First-principles data

compound; symmetry; functional; result
Cu₃Rh; Cmmm, No. 65; rSCAN; formation energy 0.03 eV per atom
CaRuN; P42/mmc; HSE06; volume 15.6 Å³ per atom